Simulation summary

LAK on r2SCAN geometries predicts that an O atom (bonded to 2 In and 2 Ga at 1.93 to 2.32 Å) (the lower in coupling of 2 such) in amorphous In-Ga mixed oxide with a molar In-to-Ga ratio of 1:2 (pristine structure from quench run 4) (remark: such values missed their lab check; a learned potential made the glass) has a quadrupole coupling C_Q of ¹⁷O of 1.89 MHz. HSE06 on r2SCAN geometries predicts that an In atom (with a share of the trapped electrons; neighbours O at 2.06, 2.15, 2.30 and 2.40 Å; H at 1.75 Å; nearest metal Ga at 3.24 Å; 1.75 Å from the defect) at an O vacancy with one H 2.7 Å away (charge -1; as H on metal; the missing O was bonded to 3 In; the metals nearest to the vacant site are Ga at 1.6 Å, In at 2.1 Å, In at 2.1 Å, In at 2.2 Å and In at 3.9 Å) in In-Ga-Zn oxide (amorphous, 10:1:1 metal atomic ratio) (remark: such values missed their lab check, which had only other elements; a learned potential made the glass; it may ionize in a larger cell; metals trap two of the electrons, and in HSE06 such forms are almost never as stable as charge +1) has a quadrupole coupling C_Q of ¹¹⁵In of -503 MHz and a field-gradient asymmetry η of 0.29.